With PET-MAD-S 1.6+D3(BJ) (machine-learned potential), we obtain for Al₇P₃AsSb₃ (R3m) a volume of 24.1 Å³/atom. With r2SCAN, we obtain for Zr₂Sn (I4/mmm) an elastic stiffness constant C13 of 74.47 GPa, an elastic stiffness constant C33 of 167.0 GPa, an elastic stiffness constant C44 of 78.95 GPa and a Poisson's ratio (Voigt–Reuss–Hill average) of 0.292.